Relaxed structures from a DFT study of interstitial O near the interface of monoclinic HfO2(001) on amorphous SiO2

They can include metastable forms and reference structures, such as a clean host or a free molecule. Learned potentials proposed many of the starting structures, and made any amorphous part.

A periodic cell (Hf50O179Si39, charge +1, net moment 1 μB), relaxed in r2SCAN:
268
Lattice="11.4649 0 0 0.1224 11.5557 0 0 0 26.6217" pbc="T T T"
O 10.505 1.84 0.103
O 0.527 4.103 0.065
O 2.812 8.673 0.066
O 7.96 8.82 0.092
O 3.462 11.331 0.093
O 1.202 6.761 0.233
O 6.157 4.18 0.292
O 5.255 7.699 0.323
O 2.78 2.298 0.509
O 9.638 5.304 0.525
O 0.549 9.342 0.506
O 7.452 0.262 0.628
Hf 5.681 11.415 0.711
O 5.544 6.497 0.915
Hf 3.259 6.755 1.017
Hf 9.996 9.034 0.971
Hf 0.782 2.234 1.225
Hf 7.776 4.483 1.254
Hf 9.133 0.781 1.398
Hf 4.708 3.182 1.39
Hf 2.406 10.115 1.534
Hf 0.077 5.564 1.602
O 3.562 4.861 1.747
Hf 6.906 8.003 1.709
O 1.194 0.317 1.772
O 8.317 2.686 1.799
O 5.932 9.735 1.921
O 10.615 7.358 2.009
O 5.471 1.448 2.365
O 10.127 10.675 2.399
O 7.788 6.158 2.482
O 3.304 8.351 2.532
O 0.896 3.779 2.552
O 10.816 1.736 2.74
O 1.723 6.292 2.745
O 8.582 8.668 2.716
O 6.297 4.021 2.812
O 3.888 10.952 2.753
O 3.544 2.842 3.233
O 10.331 5.114 3.243
O 8.141 0.557 3.282
O 1.262 9.734 3.262
O 5.844 7.54 3.406
Hf 0.22 -0.001 3.663
Hf 7.143 2.291 3.695
Hf 2.62 4.601 3.705
Hf 9.5 6.966 3.739
Hf 4.846 9.348 3.744
Hf 3.979 1.042 4.04
Hf 1.777 7.94 4.138
Hf 8.668 10.314 4.116
Hf 10.863 3.331 4.176
Hf 6.323 5.668 4.186
O 1.946 0.772 4.404
O 8.855 3.035 4.501
O 4.325 5.372 4.466
O 6.662 9.984 4.473
O 11.246 7.542 4.561
O 5.874 1.307 5.031
O 10.554 10.55 5.043
O 1.318 3.623 5.101
O 8.226 5.924 5.124
O 3.653 8.247 5.14
O 11.158 1.464 5.337
O 4.382 10.722 5.338
O 6.603 3.781 5.382
O 2.063 6.072 5.387
O 8.964 8.38 5.366
O 3.603 2.035 5.903
O 1.37 8.969 5.912
O 8.28 11.299 5.922
O 10.501 4.372 5.963
O 5.954 6.612 6.025
Hf 1.6 1.727 6.3
Hf 6.28 10.948 6.313
Hf 8.483 4.046 6.364
Hf 3.926 6.348 6.377
Hf 10.858 8.61 6.355
Hf 9.911 0.409 6.725
Hf 5.323 2.742 6.729
Hf 0.779 5.054 6.798
Hf 7.705 7.339 6.804
Hf 3.114 9.646 6.751
O 2.147 11.436 7.038
O 8.975 2.227 7.131
O 4.378 4.532 7.135
O 6.729 9.119 7.107
O 11.324 6.849 7.231
O 10.887 10.264 7.641
O 6.213 1.035 7.657
O 1.659 3.34 7.709
O 8.579 5.641 7.771
O 4.01 7.944 7.756
O 0.105 1.277 7.948
O 4.784 10.507 7.93
O 7.02 3.613 7.996
O 2.448 5.907 8.03
O 9.355 8.182 8.029
O 8.828 0.069 8.518
O 4.282 2.425 8.54
O 2.01 9.287 8.501
O 11.162 4.699 8.621
O 6.665 7.02 8.675
Hf 7.916 1.863 8.917
Hf 1.093 11.103 8.887
Hf 3.327 4.203 8.985
Hf 5.669 8.797 8.954
Hf 10.234 6.505 9.082
Hf 4.705 0.589 9.296
Hf 0.165 2.884 9.383
Hf 9.382 9.817 9.369
Hf 7.103 5.196 9.452
Hf 2.497 7.546 9.465
O 2.709 0.243 9.667
O 7.394 9.521 9.729
O 9.64 2.428 9.869
O 5.097 4.878 9.865
O 0.534 7.09 9.921
O 11.265 10.12 10.203
O 6.595 0.831 10.254
O 2.031 3.168 10.302
O 8.973 5.369 10.402
O 4.436 7.724 10.39
O 0.463 0.983 10.545
O 7.337 3.283 10.541
O 5.138 10.224 10.514
O 2.834 5.596 10.637
O 9.693 7.913 10.723
O 4.32 1.609 11.074
O 2.117 8.832 11.105
O 8.971 10.948 11.135
O 11.258 3.854 11.263
Hf 2.314 1.202 11.54
O 6.718 6.103 11.517
Hf 9.219 3.612 11.605
Hf 4.71 5.906 11.645
Hf 7.062 10.452 11.612
Hf 0.117 8.242 11.717
Hf 6.133 2.184 11.806
Hf 10.755 11.529 11.839
Hf 3.861 9.458 11.909
Hf 1.557 4.584 12.045
Hf 8.413 7.019 12.392
O 7.528 8.75 12.373
O 3.03 11.133 12.352
O 5.008 3.844 12.495
O 1.467 6.869 12.573
O 11.002 9.824 12.708
O 9.642 1.65 12.798
O 2.541 2.881 12.85
O 7.216 0.658 12.882
O 4.011 7.699 13.005
O 0.707 0.656 13.139
O 7.61 3.062 13.057
O 9.355 4.929 13.096
O 5.462 10.497 13.089
O 10.485 7.063 13.171
O 3.286 5.384 13.281
O 4.777 1.581 13.613
Si 3.997 3.088 13.555
Si 2.716 6.878 13.601
Si 8.254 1.695 13.658
O 0.477 4.773 13.664
Si 10.589 5.578 13.948
Si 5.035 0.031 14.253
O 1.6 9.823 14.264
O 8.073 6.926 14.363
Si 0.843 11.296 14.467
O 10.79 11.047 15.036
O 3.878 3.51 15.064
O 2.288 7.403 15.074
O 3.932 11.005 15.09
O 8.209 1.666 15.279
O 6.146 0.235 15.394
O 10.402 5.394 15.546
Si 1.591 8.798 15.538
O 8.94 9.142 15.512
O 1.537 0.419 15.711
Si 8.223 7.688 15.762
O 11.499 8.652 15.931
Si 10.332 9.796 15.979
Si 6.892 1.381 16.241
Si 2.904 11.115 16.318
O 5.999 2.736 16.419
O 6.764 7.869 16.409
Si 4.608 3.582 16.492
O 2.418 9.598 16.695
O 4.791 5.159 16.777
O 9.048 6.946 16.976
Si 10.259 5.883 17.079
O 3.537 2.972 17.525
O 10.205 10.355 17.473
O 3.427 0.319 17.576
O 0.167 6.589 17.565
O 4.568 7.714 17.648
O 7.199 0.788 17.712
Si 6.075 8.329 17.779
Si 4.206 6.151 17.924
O 6.3 9.918 17.865
O 2.627 5.979 18.106
O 10.008 4.722 18.226
Si 3.078 1.691 18.377
O 1.499 1.7 18.688
Si 7.022 11.086 18.721
Si 1.218 6.376 18.766
Si 10.054 10.592 19.05
O 6.649 7.714 19.184
O 4.973 5.676 19.267
O 10.732 0.378 19.446
O 8.46 10.682 19.373
O 1.372 7.728 19.623
O 3.967 1.737 19.709
Si 10.715 4.399 19.683
O 0.661 5.196 19.721
Si 0.377 1.476 19.839
O 10.758 9.376 19.866
O 5.943 11.389 19.885
O 11.014 2.847 19.971
Si 6.142 6.452 20.057
O 7.387 5.475 20.327
O 1.816 10.148 20.447
Si 0.734 8.93 20.464
Si 4.814 0.793 20.698
O 9.807 4.875 20.941
O 1.173 1.023 21.203
O 5.831 1.726 21.528
O 5.477 6.838 21.5
O 3.671 0.004 21.576
Si 8.336 5.029 21.553
Si 2.186 11.258 21.583
O 5.21 4.207 22.011
O 0.526 8.495 22.02
O 7.748 3.616 22.153
Si 6.25 3.015 22.377
Si 5.04 5.717 22.58
O 8.312 6.207 22.7
O 1.688 10.622 23.02
O 3.561 5.87 23.158
Si 0.715 9.343 23.378
O 6.083 2.488 23.915
O 6.015 5.836 23.874
O 10.745 9.812 23.945
Si 7.4 6.625 23.982
O 7.1 8.187 24.249
O 10.126 0.711 24.326
O 11.268 2.982 24.417
O 1.72 4.712 24.394
O 8.256 10.44 24.501
O 3.553 1.429 24.592
Si 3.238 5.183 24.594
O 1.289 8.396 24.567
O 10.702 5.49 24.755
Si 9.79 10.78 24.791
Si 4.828 2.432 24.903
O 4.149 3.886 24.949
Si 0.338 4.361 25.067
Si 11.104 1.607 25.2
O 8.141 6.075 25.328
Si 7.263 9.428 25.291
O 1.134 1.053 25.665
O 5.937 10.202 25.747
O 3.48 6.182 25.793
Si 9.692 6.223 25.77
Si 2.765 1.092 25.969
O 10.202 7.716 26.01
Si 1.316 8.257 26.163
O 5.235 1.844 26.385
O 9.954 10.777 26.416

A periodic cell (Hf50O179Si39, charge +2), relaxed in r2SCAN:
268
Lattice="11.4649 0 0 0.1224 11.5557 0 0 0 26.6217" pbc="T T T"
O 10.503 1.872 0.126
O 0.595 4.105 0.06
O 2.901 8.69 0.098
O 7.965 8.812 0.082
O 3.492 11.387 0.117
O 1.205 6.79 0.246
O 6.489 4.646 0.371
O 9.793 5.418 0.37
O 0.609 9.347 0.535
O 7.45 0.269 0.642
O 2.799 2.325 0.579
O 5.457 7.003 0.714
Hf 5.691 11.392 0.692
Hf 3.538 6.816 0.968
Hf 10.018 9.026 0.977
Hf 0.776 2.243 1.249
Hf 9.149 0.748 1.4
Hf 8.343 4.549 1.494
Hf 4.602 3.144 1.555
Hf 0.18 5.609 1.554
Hf 6.819 7.993 1.644
Hf 2.407 10.114 1.564
O 1.198 0.329 1.786
O 3.628 4.921 1.786
O 8.348 2.636 1.864
O 5.847 9.727 1.882
O 10.614 7.338 2.016
O 5.415 1.404 2.439
O 10.135 10.67 2.412
O 7.74 6.213 2.482
O 0.863 3.805 2.577
O 3.264 8.34 2.573
O 10.808 1.728 2.742
O 6.272 3.978 2.733
O 8.599 8.667 2.726
O 3.839 10.934 2.817
O 10.035 4.943 2.941
O 1.646 6.262 2.859
O 3.467 2.82 3.242
O 8.12 0.529 3.286
O 1.231 9.73 3.279
O 5.845 7.554 3.452
Hf 7.108 2.251 3.69
Hf 9.449 6.994 3.72
Hf 0.322 11.543 3.672
Hf 2.566 4.631 3.757
Hf 4.825 9.326 3.764
Hf 3.951 0.997 4.09
Hf 1.751 7.939 4.147
Hf 8.647 10.295 4.117
Hf 10.822 3.312 4.165
Hf 6.279 5.674 4.155
O 1.914 0.763 4.434
O 8.823 2.998 4.513
O 4.3 5.352 4.483
O 6.636 10.004 4.469
O 11.206 7.484 4.574
O 5.851 1.295 5.066
O 1.275 3.62 5.113
O 8.193 5.914 5.09
O 10.536 10.544 5.058
O 3.628 8.239 5.166
O 11.119 1.482 5.333
O 6.572 3.772 5.35
O 2.054 6.056 5.426
O 8.934 8.369 5.363
O 4.358 10.715 5.366
O 3.571 2.041 5.916
O 10.461 4.451 5.875
O 1.338 8.954 5.929
O 8.262 11.285 5.939
O 5.936 6.581 6.026
Hf 1.569 1.722 6.311
Hf 8.448 4.048 6.341
Hf 6.265 10.94 6.324
Hf 3.913 6.34 6.397
Hf 10.828 8.6 6.359
Hf 9.885 0.407 6.729
Hf 5.306 2.734 6.733
Hf 0.744 5.053 6.802
Hf 7.675 7.327 6.796
Hf 3.089 9.636 6.767
O 2.12 11.427 7.047
O 8.971 2.244 7.136
O 4.357 4.521 7.145
O 6.697 9.101 7.104
O 11.314 6.851 7.252
O 6.196 1.029 7.672
O 1.628 3.341 7.715
O 10.862 10.256 7.653
O 8.554 5.635 7.761
O 3.987 7.933 7.774
O 0.083 1.274 7.949
O 4.763 10.497 7.943
O 6.99 3.611 7.981
O 2.424 5.897 8.048
O 9.331 8.177 8.024
O 8.814 0.076 8.525
O 4.26 2.413 8.542
O 1.993 9.281 8.528
O 11.11 4.682 8.601
O 6.644 7.014 8.677
Hf 7.896 1.865 8.914
Hf 1.071 11.1 8.892
Hf 3.31 4.191 8.986
Hf 5.651 8.79 8.96
Hf 10.212 6.505 9.078
Hf 4.687 0.581 9.301
Hf 0.138 2.879 9.384
Hf 7.079 5.189 9.446
Hf 9.369 9.815 9.367
Hf 2.478 7.527 9.467
O 2.689 0.24 9.668
O 7.378 9.53 9.719
O 9.62 2.424 9.879
O 5.075 4.873 9.865
O 0.511 7.077 9.934
O 11.256 10.106 10.217
O 6.579 0.826 10.263
O 2.01 3.158 10.304
O 8.95 5.379 10.41
O 4.413 7.721 10.402
O 0.442 0.979 10.544
O 7.318 3.282 10.534
O 5.125 10.217 10.522
O 2.815 5.589 10.646
O 9.666 7.926 10.711
O 4.301 1.603 11.077
O 2.101 8.814 11.135
O 8.959 10.943 11.135
O 11.243 3.854 11.264
Hf 2.296 1.195 11.537
O 6.698 6.09 11.511
Hf 9.201 3.612 11.606
Hf 7.046 10.467 11.604
Hf 4.697 5.892 11.655
Hf 0.089 8.26 11.715
Hf 6.118 2.183 11.81
Hf 10.735 11.537 11.847
Hf 3.87 9.436 11.924
Hf 1.558 4.566 12.027
O 7.493 8.737 12.338
O 3.03 11.117 12.34
Hf 8.398 7.008 12.354
O 4.988 3.836 12.501
O 1.459 6.902 12.587
O 10.971 9.832 12.721
O 9.633 1.653 12.803
O 2.525 2.87 12.85
O 7.207 0.661 12.883
O 7.602 3.065 13.05
O 4.02 7.676 13.014
O 0.71 0.644 13.129
O 9.349 4.933 13.1
O 10.467 7.075 13.141
O 5.456 10.493 13.091
O 3.259 5.375 13.279
O 4.763 1.568 13.611
Si 3.981 3.072 13.563
O 0.482 4.823 13.644
Si 2.716 6.873 13.619
Si 8.243 1.699 13.664
Si 10.58 5.606 13.938
Si 5.032 0.025 14.265
O 8.054 6.94 14.326
O 1.602 9.824 14.255
Si 0.849 11.297 14.471
O 10.8 11.049 15.047
O 3.863 3.495 15.068
O 2.299 7.407 15.085
O 3.933 10.981 15.091
O 8.201 1.673 15.281
O 6.144 0.241 15.398
O 10.427 5.443 15.531
Si 1.591 8.802 15.536
O 8.942 9.137 15.49
O 1.554 0.434 15.696
Si 8.197 7.698 15.739
O 11.495 8.635 15.891
Si 10.334 9.783 15.972
Si 6.887 1.387 16.252
Si 2.908 11.123 16.322
O 5.996 2.745 16.418
O 6.73 7.908 16.351
Si 4.604 3.594 16.493
O 4.772 5.178 16.743
O 2.394 9.614 16.699
O 8.983 6.918 16.948
Si 10.231 5.9 17.072
O 3.545 2.99 17.538
O 10.216 10.306 17.477
O 3.45 0.333 17.563
O 0.087 6.662 17.61
O 4.545 7.734 17.607
O 7.202 0.786 17.715
Si 6.059 8.33 17.747
Si 4.158 6.176 17.876
O 6.308 9.912 17.874
O 2.571 6.027 18.009
O 10.014 4.689 18.163
Si 3.104 1.698 18.384
O 1.526 1.692 18.687
Si 7.037 11.08 18.727
Si 1.192 6.392 18.753
O 6.641 7.658 19.119
Si 10.073 10.567 19.053
O 4.879 5.689 19.238
O 10.76 0.354 19.421
O 8.478 10.673 19.367
Si 10.72 4.372 19.622
O 4.007 1.74 19.706
O 0.669 5.163 19.664
O 1.382 7.704 19.662
Si 0.39 1.462 19.824
O 11.012 2.825 19.936
O 10.775 9.363 19.887
O 5.968 11.387 19.897
Si 6.108 6.406 19.992
O 7.322 5.373 20.212
Si 0.752 8.922 20.49
O 1.835 10.14 20.457
Si 4.842 0.795 20.707
O 9.787 4.872 20.848
O 1.181 1.02 21.194
Si 8.312 5.025 21.442
O 5.497 6.808 21.453
O 3.688 0.015 21.576
O 5.858 1.713 21.557
Si 2.205 11.264 21.578
O 5.226 4.186 22.037
O 7.767 3.636 22.139
O 0.557 8.508 22.055
Si 6.284 3.008 22.392
O 8.285 6.291 22.489
Si 5.084 5.712 22.565
O 1.724 10.65 23.03
O 3.608 5.855 23.158
Si 0.765 9.368 23.401
O 6.093 5.874 23.831
Si 7.47 6.695 23.836
O 6.136 2.498 23.942
O 10.796 9.839 23.971
O 7.136 8.238 24.176
O 10.157 0.732 24.353
O 11.202 3.05 24.441
O 1.884 4.477 24.404
O 8.297 10.468 24.525
Si 3.313 5.184 24.601
O 1.366 8.445 24.595
O 3.645 1.541 24.697
O 10.979 5.629 24.695
Si 9.832 10.796 24.813
Si 4.934 2.525 24.993
O 4.35 4.019 25.093
Si 0.447 4.368 25.053
O 8.359 6.156 25.077
Si 11.1 1.667 25.215
Si 7.296 9.431 25.268
Si 9.857 6.335 25.61
O 1.159 1.158 25.685
O 3.396 6.274 25.731
O 5.963 10.203 25.733
Si 2.786 1.154 26.008
O 10.271 7.833 25.951
O 7.358 4.012 26.249
Si 1.397 8.266 26.187
O 9.982 10.793 26.446
O 5.357 2.037 26.511

A periodic cell (Hf50O179Si39, charge +2), relaxed in r2SCAN:
268
Lattice="11.4649 0 0 0.1224 11.5557 0 0 0 26.6217" pbc="T T T"
O 10.53 1.837 0.108
O 0.542 4.105 0.095
O 2.884 8.662 0.125
O 7.918 8.785 0.087
O 3.506 11.365 0.123
O 6.156 4.559 0.221
O 1.204 6.778 0.251
O 9.639 5.345 0.457
O 0.591 9.343 0.511
O 2.801 2.304 0.559
O 7.453 0.248 0.664
Hf 5.691 11.39 0.701
O 5.424 6.696 1.021
Hf 10.024 9.027 0.971
Hf 3.216 6.735 1.105
Hf 0.78 2.231 1.252
Hf 7.904 4.541 1.288
Hf 9.154 0.77 1.4
Hf 4.612 3.143 1.522
Hf 0.073 5.564 1.609
Hf 2.42 10.117 1.572
O 8.322 2.712 1.745
Hf 6.908 8.018 1.74
O 1.205 0.316 1.784
O 3.541 4.844 1.78
O 5.833 9.665 1.845
O 10.607 7.351 2.014
O 5.428 1.404 2.415
O 10.127 10.667 2.409
O 7.78 6.139 2.498
O 0.882 3.778 2.582
O 3.301 8.314 2.58
O 10.806 1.727 2.739
O 6.275 3.992 2.736
O 8.585 8.659 2.727
O 1.695 6.275 2.77
O 3.872 10.921 2.804
O 10.262 5.082 3.186
O 8.156 0.577 3.283
O 3.503 2.816 3.258
O 1.256 9.724 3.271
O 5.903 7.567 3.48
Hf 7.12 2.279 3.7
Hf 0.335 11.548 3.682
Hf 2.576 4.601 3.761
Hf 9.497 6.966 3.763
Hf 4.839 9.324 3.784
Hf 3.97 0.998 4.095
Hf 8.666 10.321 4.129
Hf 10.841 3.323 4.191
Hf 6.301 5.656 4.202
Hf 1.766 7.939 4.176
O 1.933 0.756 4.427
O 6.65 10.035 4.436
O 8.831 3.038 4.484
O 4.307 5.369 4.457
O 11.238 7.515 4.576
O 5.875 1.311 5.053
O 1.3 3.617 5.124
O 8.215 5.924 5.124
O 10.554 10.547 5.055
O 3.649 8.243 5.169
O 11.143 1.468 5.339
O 6.584 3.781 5.356
O 2.055 6.062 5.398
O 8.956 8.383 5.367
O 4.38 10.717 5.364
O 3.59 2.025 5.919
O 10.482 4.386 5.948
O 1.357 8.964 5.925
O 8.278 11.287 5.93
O 5.943 6.572 6.041
Hf 1.584 1.718 6.326
Hf 6.28 10.944 6.333
Hf 8.465 4.045 6.369
Hf 3.916 6.34 6.406
Hf 10.841 8.608 6.378
Hf 9.903 0.408 6.747
Hf 5.315 2.737 6.748
Hf 0.76 5.05 6.829
Hf 7.693 7.331 6.816
Hf 3.106 9.641 6.787
O 8.963 2.228 7.125
O 4.358 4.518 7.134
O 6.704 9.104 7.089
O 2.139 11.429 7.052
O 11.319 6.849 7.245
O 6.204 1.023 7.667
O 1.645 3.33 7.722
O 10.878 10.255 7.655
O 8.569 5.63 7.772
O 4 7.93 7.774
O 4.776 10.497 7.944
O 0.093 1.269 7.954
O 7.002 3.608 7.987
O 2.436 5.896 8.04
O 9.341 8.178 8.027
O 8.824 0.071 8.525
O 4.276 2.419 8.546
O 2 9.28 8.516
O 11.145 4.692 8.623
O 6.664 7.02 8.679
Hf 7.906 1.861 8.928
Hf 1.085 11.099 8.909
Hf 3.319 4.195 9.003
Hf 5.66 8.792 8.973
Hf 10.222 6.506 9.099
Hf 4.694 0.583 9.315
Hf 0.154 2.88 9.402
Hf 9.376 9.811 9.388
Hf 7.091 5.193 9.467
Hf 2.491 7.537 9.492
O 2.699 0.242 9.675
O 7.383 9.534 9.718
O 9.63 2.428 9.868
O 5.086 4.875 9.865
O 0.526 7.075 9.937
O 11.263 10.117 10.217
O 6.589 0.832 10.262
O 2.025 3.168 10.311
O 8.967 5.371 10.407
O 4.436 7.723 10.399
O 7.329 3.283 10.542
O 5.131 10.223 10.526
O 0.453 0.982 10.554
O 2.83 5.598 10.649
O 9.685 7.925 10.711
O 4.311 1.609 11.079
O 2.116 8.824 11.118
O 8.966 10.943 11.141
O 11.25 3.849 11.266
O 6.71 6.089 11.509
Hf 2.304 1.199 11.557
Hf 9.211 3.607 11.617
Hf 7.054 10.456 11.622
Hf 4.702 5.899 11.663
Hf 0.113 8.241 11.731
Hf 6.125 2.183 11.819
Hf 3.863 9.453 11.93
Hf 10.748 11.526 11.858
Hf 1.551 4.582 12.061
Hf 8.398 7.013 12.392
O 7.506 8.741 12.352
O 3.026 11.129 12.353
O 5 3.844 12.503
O 1.462 6.871 12.596
O 10.991 9.819 12.72
O 9.635 1.653 12.801
O 7.214 0.658 12.889
O 2.534 2.878 12.858
O 4.018 7.679 13.004
O 0.704 0.654 13.146
O 7.603 3.062 13.058
O 9.344 4.927 13.099
O 5.46 10.499 13.101
O 10.469 7.06 13.153
O 3.276 5.375 13.294
O 4.775 1.58 13.612
Si 3.99 3.085 13.568
Si 2.718 6.874 13.617
Si 8.249 1.697 13.669
O 0.461 4.767 13.663
Si 10.579 5.583 13.944
Si 5.036 0.034 14.268
O 8.04 6.919 14.347
O 1.611 9.834 14.267
Si 0.848 11.302 14.482
O 10.798 11.04 15.05
O 3.867 3.492 15.077
O 2.315 7.416 15.086
O 3.933 11.007 15.101
O 8.209 1.675 15.287
O 6.146 0.252 15.404
O 10.407 5.433 15.539
Si 1.604 8.808 15.542
O 8.954 9.116 15.484
O 1.544 0.437 15.715
Si 8.191 7.688 15.746
O 11.51 8.634 15.905
Si 10.338 9.771 15.971
Si 6.892 1.397 16.255
Si 2.907 11.132 16.331
O 6.005 2.758 16.426
O 6.729 7.929 16.363
Si 4.61 3.6 16.499
O 4.771 5.187 16.744
O 2.407 9.619 16.708
O 8.968 6.91 16.966
Si 10.213 5.889 17.075
O 10.202 10.292 17.476
O 3.442 0.342 17.579
O 3.554 3 17.552
O 0.073 6.647 17.613
O 4.535 7.745 17.604
O 7.202 0.8 17.721
Si 6.044 8.353 17.748
Si 4.151 6.186 17.87
O 6.28 9.937 17.881
O 2.564 6.028 18.009
O 9.999 4.676 18.169
Si 3.097 1.71 18.392
O 1.517 1.712 18.694
Si 1.181 6.379 18.749
Si 7.028 11.095 18.73
Si 10.061 10.564 19.048
O 6.617 7.695 19.133
O 4.872 5.705 19.237
O 10.758 0.348 19.41
O 8.467 10.677 19.369
Si 10.709 4.363 19.624
O 3.986 1.748 19.725
O 0.663 5.147 19.663
O 1.362 7.69 19.664
Si 0.38 1.46 19.823
O 10.758 9.361 19.892
O 5.97 11.412 19.911
O 10.993 2.817 19.953
Si 6.089 6.436 19.994
O 7.313 5.417 20.219
Si 0.733 8.91 20.485
O 1.822 10.123 20.46
Si 4.823 0.8 20.717
O 9.776 4.873 20.849
O 1.168 1.006 21.194
Si 8.303 5.045 21.437
O 5.463 6.827 21.455
O 3.673 0.001 21.577
O 5.815 1.722 21.594
Si 2.192 11.251 21.575
O 5.163 4.198 22.033
O 7.727 3.663 22.121
O 0.536 8.492 22.052
Si 6.246 3.04 22.388
O 8.3 6.297 22.506
Si 5.045 5.729 22.56
O 1.707 10.634 23.029
O 3.601 5.936 23.214
Si 0.753 9.349 23.395
O 6.085 5.845 23.802
Si 7.458 6.663 23.841
O 6.149 2.553 23.955
O 10.79 9.806 23.996
O 7.126 8.203 24.205
O 10.166 0.713 24.341
O 11.285 3.013 24.438
O 1.83 4.652 24.462
O 8.289 10.447 24.518
Si 3.308 5.243 24.649
O 1.363 8.416 24.586
O 3.668 1.487 24.689
O 10.863 5.562 24.758
Si 9.823 10.784 24.807
Si 4.919 2.524 24.973
O 4.252 3.976 25.018
Si 0.415 4.369 25.088
O 8.285 6.061 25.101
Si 11.135 1.627 25.202
Si 7.279 9.423 25.266
O 1.178 1.091 25.667
Si 9.759 6.265 25.685
O 5.955 10.208 25.727
O 3.514 6.25 25.854
Si 2.797 1.121 25.997
O 10.205 7.762 25.996
Si 1.388 8.268 26.176
O 9.958 10.784 26.441
O 5.371 2.037 26.488
O 6.134 5.991 26.602
